Simulation summary

* AlB<sub>2</sub> (space group P6/mmm), (10-11) surface plane, 12.2 Å film: PET-OMAD-S (machine-learned potential) γ<sub>surf</sub> 1.68 J/m2
* ordered Hf<sub>0.5</sub>Zr<sub>0.5</sub>O<sub>2</sub> (space group Pmmn), (010) surface plane, 7.1 Å film: LDA (remark: doubtful: it includes the strain energy of another functional's geometry) γ<sub>surf</sub> 1.62 J/m2
* W2MoSi6 (space group C222), (001) surface, 6.6 Å film: PET-OMat-S (machine-learned potential) γ<sub>surf</sub> 1.81 J/m2
* TlGaPAs (space group P3m1), (11-20) surface, 4.1 Å film: LDA (remark: doubtful: it includes the strain energy of another functional's geometry) γ<sub>surf</sub> 0.48 J/m2
* Al<sub>2</sub>GaP<sub>3</sub> (space group P3m1), (11-20) surface plane, 5.8 Å film: GGA-PBE (remark: doubtful: it includes the strain energy of another functional's geometry) γ<sub>surf</sub> 0.90 J/m2
* Fe<sub>2</sub>KS<sub>3</sub> (space group Cmcm), (110) surface plane, 20.0 Å film: GGA-PBEsol (remark: doubtful) γ<sub>surf</sub> 0.17 J/m2
* Al<sub>6</sub>Ga (space group C2/m), (100) surface plane, 9.4 Å film: LDA γ<sub>surf</sub> 1.03 J/m2
* ordered CrAs<sub>0.5</sub>Sb<sub>0.5</sub> (space group Pmn2<sub>1</sub>), (100) surface plane, 7.3 Å film: PET-OMat-S (machine-learned potential) γ<sub>surf</sub> 0.98 J/m2
* Ga2Al2GeO8 (space group C2/m), (001) surface, 7.6 Å film: MACE-MPA-0+D3(BJ) (machine-learned potential) γ<sub>surf</sub> 1.35 J/m2
* Ca<sub>2</sub>F<sub>3</sub>Cl (space group R3m), (11-20) surface plane, 3.9 Å film: WC (remark: doubtful: it includes the strain energy of another functional's geometry) γ<sub>surf</sub> 0.51 J/m2
* vacancy-ordered double perovskite HfCs<sub>2</sub>Cl<sub>6</sub>, (110) surface plane, 10.9 Å film: GGA-PBEsol γ<sub>surf</sub> 0.09 J/m2
* beta-Sn, (110) surface plane, 4.2 Å film: LDA (remark: doubtful: it includes the strain energy of another functional's geometry) γ<sub>surf</sub> 0.63 J/m2 [experiment: Sn (I41/amd): mean surface energy = 0.68 J/m² (solid at melting point)]
* O3-LiCoO2(11-20) surface, 8.4 Å thin film: MACE-MPA-0 (machine-learned potential) γ<sub>surf</sub> 1.40 J/m2
* ordered PtGe<sub>0.5</sub>Si<sub>0.5</sub> (space group Pmn2<sub>1</sub>), (100) surface plane, 7.2 Å film: PET-OMat-S (machine-learned potential) γ<sub>surf</sub> 1.18 J/m2
* Hg<sub>2</sub>La (space group P6/mmm), (11-20) surface plane, 5.0 Å film: r²SCAN+D4 (remark: doubtful: it includes the strain energy of another functional's geometry) γ<sub>surf</sub> 0.98 J/m2
* V (space group Im-3m), (110) surface, 10.6 Å film: PET-MAD-S 1.6 (machine-learned potential) γ<sub>surf</sub> 2.62 J/m2 [experiment: V (bcc, Im-3m): mean surface energy = 2.5 J/m²]
* InScY<sub>2</sub>N<sub>4</sub> (space group I4/mmm), (100) surface plane, 7.2 Å film: PET-OMat-S (machine-learned potential) γ<sub>surf</sub> 0.85 J/m2
* B2 AlCo (space group Pm-3m), (110) surface plane, 10.0 Å film: LDA γ<sub>surf</sub> 2.54 J/m2
* orthorhombic tridymite (SiO2) (space group C2221), (110) surface, 4.4 Å film: GGA-PBE (remark: doubtful: it includes the strain energy of another functional's geometry) γ<sub>surf</sub> 0.53 J/m2 [experiment: SiO2 (phase not stated): mean surface energy = 0.287 J/m²]
* IrRu (space group R-3m), (11-20) surface plane, 6.7 Å film: r²SCAN γ<sub>surf</sub> 3.13 J/m2
* ZrPtGe2 (space group Pmn21), (100) surface, 8.2 Å film: GGA-PBE γ<sub>surf</sub> 1.14 J/m2
* Bi2O2Se (space group I4/mmm), (101) surface, 3.7 Å film: GGA-PBEsol γ<sub>surf</sub> 0.42 J/m2
* SnPbSTe (space group R3m), (11-20) surface plane, 6.5 Å film: PET-OMAD-S (machine-learned potential) γ<sub>surf</sub> 0.47 J/m2
* hcp Pb, (0001) surface plane, 8.8 Å film: GGA-PBEsol γ<sub>surf</sub> 0.48 J/m2 [experiment: Pb (fcc, Fm-3m): mean surface energy = 0.61 J/m² (value for 0 K)]
* PtSn4-type Sn<sub>4</sub>Ir, (001) surface plane, 9.5 Å film: PET-OMat-S (machine-learned potential) γ<sub>surf</sub> 0.75 J/m2
* scheelite-type ReNaO<sub>4</sub>, (001) surface plane, 5.8 Å film: PET-OMAD-S (machine-learned potential) γ<sub>surf</sub> 0.18 J/m2
* CoB (space group Pnma), (001) surface, 5.9 Å film: GGA-PBE γ<sub>surf</sub> 3.04 J/m2
* Si<sub>2</sub>CGe (space group R3m), (11-20) surface plane, 7.1 Å film: PW91 (remark: doubtful: it includes the strain energy of another functional's geometry) γ<sub>surf</sub> 1.15 J/m2
* β-Y<sub>2</sub>Si<sub>2</sub>O<sub>7</sub>, (110) surface plane, 16.3 Å film: vdW-DF-cx (remark: doubtful: it includes the strain energy of another functional's geometry) γ<sub>surf</sub> 1.28 J/m2
* SnSeS (space group Imma), (110) surface, 8.0 Å film: GGA-PBEsol γ<sub>surf</sub> 0.33 J/m2
* InSn (space group C2/m), (010) surface, 6.8 Å film: WC (remark: doubtful: it includes the strain energy of another functional's geometry) γ<sub>surf</sub> 0.44 J/m2
* rutile-type IrO<sub>2</sub>, (100) surface plane, 11.2 Å film: GGA-PBEsol γ<sub>surf</sub> 2.25 J/m2